Compound; Symmetry; Case; Functional; Remark; Result
sinoite (Si2N2O); -; C–C complex (C_N–C_N); HSE06; -; "transition level above valence band (+2/0) 0.61 eV; transition level below conduction band (+2/0) 6.00 eV; transition level above valence band (0/-1) 2.49 eV; transition level below conduction band (0/-1) 4.12 eV; transition level above valence band (-1/-2) 3.69 eV; transition level below conduction band (-1/-2) 2.91 eV"
3C-SiC; F-43m; H–vacancy complex (H_i–V_Si); HSE06; "v_Si–H_i(+1) can rearrange into a lower defect; v_Si–H_i can rearrange into a lower defect"; "transition level above valence band (+1/0) 0.03 eV; transition level below conduction band (+1/0) 2.19 eV"
stannite Cu2ZnSiS4; I-42m; Cu on Zn's site; DD-RSH-CAM; -; "transition level above valence band (+1/0) 0.21 eV; transition level below conduction band (+1/0) 2.96 eV; transition level above valence band (0/-1) 1.21 eV; transition level below conduction band (0/-1) 1.96 eV"
cubic Sc2O3; Ia-3; N on O's site next to Zr on Sc's site; HSE06; -; "transition level above valence band (+3/+2) 1.42 eV; transition level below conduction band (+3/+2) 4.27 eV; transition level above valence band (+2/+1) 1.57 eV; transition level below conduction band (+2/+1) 4.12 eV; transition level above valence band (+1/0) 1.64 eV; transition level below conduction band (+1/0) 4.05 eV"
Sn3O4; P42/mbc; C on O's site, site 8h at 0.1 0.62 0; r²SCAN with HSE06 band edges; further charges may be stable; "transition level above valence band (-1/-2) 1.41 eV; transition level below conduction band (-1/-2) 0.95 eV"
delafossite CuGaO2; -; missing O atom (V_O); HSE06; further charges may be stable; "transition level above valence band (+2/+1) 0.22 eV; transition level below conduction band (+2/+1) 2.23 eV; transition level above valence band (+1/0) 0.64 eV; transition level below conduction band (+1/0) 1.81 eV"
YZn3N3; P63/mmc; O on N's site, site 4f at 1/3 2/3 0.08; r²SCAN with HSE06 band edges; -; "transition level above valence band (+1/0) 1.84 eV; transition level below conduction band (+1/0) 0.01 eV"
B3 MgS; -; missing S atom (V_S); HSE06; -; "transition level above valence band (+2/+1) 2.31 eV; transition level below conduction band (+2/+1) 2.21 eV; transition level above valence band (+1/0) 2.41 eV; transition level below conduction band (+1/0) 2.11 eV"